HSE06 predicts that anatase HfO2 (space group I41/amd) has a formation energy from the elements of -3.63 eV per atom. When HfO2 (phase not stated) is measured, the formation enthalpy is -1118 kJ/mol (298 K).

r²SCAN predicts that orthorhombic protactinium nickel phosphide (Pa2Ni9P) (space group Pmmm, orthorhombic) has a formation energy from the elements of -0.50 eV per atom.

HSE06 gives monoclinic barium calcium tin telluride (Ba2Ca2SnTe5) (space group C2, monoclinic) a formation energy from the elements of -1.56 eV per atom.

r2SCAN+rVV10 gives orthorhombic K2HfGeO5 (space group Cmcm, orthorhombic) a formation energy from the elements of -2.65 eV per atom.

r2SCANh gives monoclinic ordered Sn0.2Ge0.6Si0.2 (space group Cm, monoclinic) a formation energy from the elements of 0.05 eV per atom.

r²SCAN predicts that triclinic zinc gallium fluoride (Zn2GaF7) (space group P-1, triclinic) has a formation energy from the elements of -2.69 eV per atom.

r2SCANh predicts that triclinic Bi3Ge5BPoO18 (space group P1, triclinic) has a formation energy from the elements of -1.66 eV per atom.

r²SCAN gives Ag3Ge5As4P2 (space group I-42m) a formation energy from the elements of -0.03 eV per atom.

r²SCAN predicts that orthorhombic LiGdSiO4 (space group Pnma, orthorhombic) has a formation energy from the elements of -3.19 eV per atom.

r²SCAN gives orthorhombic rubidium lead telluride (Rb2PbTe2) (space group Ibam, orthorhombic) a formation energy from the elements of -0.93 eV per atom.

r2SCAN+U gives rhombohedral lead lanthanum oxide (PbLa2O4) (space group R-3m, rhombohedral) a formation energy from the elements of -2.99 eV per atom.

r²SCAN predicts that trigonal Ba-Cu compound BaCu3 (space group P-3, trigonal) has a formation energy from the elements of 0.06 eV per atom.

r²SCAN predicts that hexagonal zirconium platinum antimonide (Zr5PtSb3) (space group P6_3/mcm, hexagonal) has a formation energy from the elements of -0.92 eV per atom.

HSE06 predicts that monoclinic LiAgAuTaO4 (space group P2/c, monoclinic) has a formation energy from the elements of -1.75 eV per atom.

r2SCAN+U predicts that SrV4O9 (space group P4/n) has a formation energy from the elements of -2.65 eV per atom.

r2SCAN+rVV10 gives rhombohedral Sb2Se3 (space group R-3m, rhombohedral) a formation energy from the elements of -0.27 eV per atom. Experimentally, Sb2Se3 (orthorhombic, Pnma) has a formation enthalpy of -127.6 kJ/mol (298 K).

r²SCAN predicts that rhombohedral silver zirconium oxide (Ag3ZrO6) (space group R-3, rhombohedral) has a formation energy from the elements of -1.00 eV per atom.

r²SCAN predicts that monoclinic Mg12TeS11 (space group P2_1/m, monoclinic) has a formation energy from the elements of -1.59 eV per atom.

r²SCAN predicts that Rb2Ti2O5 (space group Pbam) has a formation energy from the elements of -2.80 eV per atom.

HSEsol predicts that Ag16PbMg8Ge7Se32 (space group P-4) has a formation energy from the elements of -0.55 eV per atom.

r²SCAN gives monoclinic Cu2HgGeSeS3 (space group Cm, monoclinic) a formation energy from the elements of -0.35 eV per atom.

r²SCAN predicts that orthorhombic Ti13Ge2O30 (space group Pmmm, orthorhombic) has a formation energy from the elements of -3.06 eV per atom.

LAK gives monoclinic Ba24Ca24Mg23Si3P46 (space group Cm, monoclinic) (spin-paired calculation) a formation energy from the elements of -1.16 eV per atom.

r²SCAN predicts that Ta4BeSi3As4 (space group P-42m) has a formation energy from the elements of -0.49 eV per atom.

r²SCAN gives triclinic magnesium chromium nitride (Mg2CrN3) (space group P-1, triclinic) a formation energy from the elements of -0.75 eV per atom.

r²SCAN gives hexagonal Ce-Sn compound Ce5Sn4 (space group P6_3/mcm, hexagonal) a formation energy from the elements of -0.76 eV per atom.

HSE06 predicts that hexagonal Cu2GeO3 (space group P6_3/mmc, hexagonal) has a formation energy from the elements of -1.04 eV per atom.

HSE06 gives LaYO3 (space group Cm) a formation energy from the elements of -3.57 eV per atom.

r²SCAN gives tetragonal Ca4YO4N (space group I4/m, tetragonal) a formation energy from the elements of -2.92 eV per atom.

r²SCAN predicts that tetragonal MgGa2SiN4 (space group I-42m, tetragonal) has a formation energy from the elements of -0.98 eV per atom.

r2SCAN+U gives Fe2O(PO4) (space group Pnma) a formation energy from the elements of -2.08 eV per atom.

r2SCAN+rVV10 gives GeS (space group Ama2) a formation energy from the elements of -0.26 eV per atom. Measurements on GeS (orthorhombic, Pnma) find a formation enthalpy of -69 kJ/mol.